Computed values

crystal & symmetry & case & functional & remark & result \\
\hline
BaSr$_2$Co$_3$O$_6$ & C2 & - & MACE-MPA-0 (machine-learned potential) & - & lowest zone-centre optic mode frequency (negative when imaginary) 56.81 cm-1 \\
Mg$_2$Sc$_6$O & Fm-3m & - & DFT-HSE06 & - & lowest zone-centre optic mode frequency (negative when imaginary) 56.99 cm-1 \\
KTlCdZrS$_4$ & I222 & - & PET-OMat-S+D3(BJ) (machine-learned potential) & - & lowest zone-centre optic mode frequency (negative when imaginary) 30.33 cm-1 \\
CoNi$_4$Au$_3$ & Cmmm & - & PET-OMat-S (machine-learned potential) & - & lowest zone-centre optic mode frequency (negative when imaginary) 62.26 cm-1 \\
MgHf$_2$C & R3m & - & DFT-HSE06 & - & lowest zone-centre optic mode frequency (negative when imaginary) 115.0 cm-1 \\
Ni9ZnSb2 & P4/mmm & - & DFT-PBEsol & - & lowest zone-centre optic mode frequency (negative when imaginary) 90.60 cm-1 \\
C$_{12}$H$_{14}$MnN$_4$O$_{14}$ & P-1 & at 1.5 GPa & r2SCAN+rVV10 & - & lowest zone-centre optic mode frequency (negative when imaginary) 65.86 cm-1 \\
Mg$_4$Au$_3$Al & R-3m & - & SevenNet-l3i5 (machine-learned potential) & - & lowest zone-centre optic mode frequency (negative when imaginary) 29.46 cm-1 \\
SnSSe & P6$_3$mc & - & r2SCAN+D3(BJ) & - & lowest zone-centre optic mode frequency (negative when imaginary) 23.23 cm-1 \\
RuCo2NiSi2 & P3m1 & - & PET-OMat-S (machine-learned potential) & - & lowest zone-centre optic mode frequency (negative when imaginary) 148.6 cm-1 \\
Mn$_2$Cu$_3$Al & P4mm & - & PET-OMat-S (machine-learned potential) & - & lowest zone-centre optic mode frequency (negative when imaginary) 111.9 cm-1 \\
FeCoPdNi & P2/m & - & EAM (force field) & - & lowest zone-centre optic mode frequency (negative when imaginary) 85.74 cm-1 \\
Fe$_7$Ni$_2$ & P-3m1 & - & DFT-PBEsol & - & lowest zone-centre optic mode frequency (negative when imaginary) 130.5 cm-1 \\
C$_{16}$H$_6$F$_4$N$_2$O$_2$ & P2$_1$/c & at 6 GPa & HSE06+D3(BJ) & doubtful: the cell isn't fully relaxed & lowest zone-centre optic mode frequency (negative when imaginary) 60.03 cm-1 \\
Ba$_3$Fe$_2$CuO$_8$ & Pmmm & - & CHGNet 0.3.0 (machine-learned potential) & - & lowest zone-centre optic mode frequency (negative when imaginary) -100.9 cm-1 \\
PbMg$_2$O$_3$ & Immm & - & MACE-MPA-0 (machine-learned potential) & - & lowest zone-centre optic mode frequency (negative when imaginary) -126.7 cm-1 \\
Nb$_3$CAs & Cmcm & - & DFT-PBEsol & - & lowest zone-centre optic mode frequency (negative when imaginary) 78.26 cm-1 \\
RuCoO3 & R-3 & - & SevenNet-0 (machine-learned potential) & - & lowest zone-centre optic mode frequency (negative when imaginary) 87.14 cm-1 \\
HfNbIr$_6$ & Fm-3m & - & SevenNet-0 (machine-learned potential) & - & lowest zone-centre optic mode frequency (negative when imaginary) 66.07 cm-1 \\
NbWMoCo$_5$ & Amm2 & - & DFT-PBEsol & - & lowest zone-centre optic mode frequency (negative when imaginary) 93.12 cm-1 \\
Hf2Co2Ag & P4/mbm & - & PET-OMat-S (machine-learned potential) & - & lowest zone-centre optic mode frequency (negative when imaginary) 65.71 cm-1 \\
MgHg$_2$ZnTe$_4$ & R3m & - & MACE-MPA-0 (machine-learned potential) & - & lowest zone-centre optic mode frequency (negative when imaginary) 12.89 cm-1 \\
Sr$_2$PdAg & Fm-3m & - & MACE-MPA-0 (machine-learned potential) & - & lowest zone-centre optic mode frequency (negative when imaginary) 46.18 cm-1 \\
C$_{10}$H$_4$Br$_2$N$_4$S$_4$ & P2$_1$/c & at 1 GPa & r2SCAN+D3(BJ) & - & lowest zone-centre optic mode frequency (negative when imaginary) 35.58 cm-1 \\
NiB$_4$ & R-3m & - & DFT (LDA) & - & lowest zone-centre optic mode frequency (negative when imaginary) 297.4 cm-1 \\
Cu$_3$Ag$_6$In$_2$ & C2/m & - & DFT-PBEsol & - & lowest zone-centre optic mode frequency (negative when imaginary) 45.40 cm-1 \\
C15 YNi$_2$ & - & - & DFT-r2SCAN & - & lowest zone-centre optic mode frequency (negative when imaginary) 128.9 cm-1 \\
BaZnIn & P-6m2 & - & PET-OMAD-S (machine-learned potential) & - & lowest zone-centre optic mode frequency (negative when imaginary) 89.82 cm-1 \\
SrCd$_2$Pt & Cmcm & - & DFT-PBEsol & - & lowest zone-centre optic mode frequency (negative when imaginary) 54.40 cm-1 \\
Mn$_2$FeSi & P4/mmm & - & DFT-PBEsol & - & lowest zone-centre optic mode frequency (negative when imaginary) 234.2 cm-1 \\
NbMoN$_2$ & P-6m2 & - & DFT-PBEsol & - & lowest zone-centre optic mode frequency (negative when imaginary) 185.6 cm-1 \\
Ba2BiTaO6 & C2/m & +2% uniaxial strain along [100] & DFT-PBEsol & - & lowest zone-centre optic mode frequency (negative when imaginary) 34.63 cm-1; average high-frequency dielectric constant 5.698; static refractive index n(0) averaged over directions 2.387 \\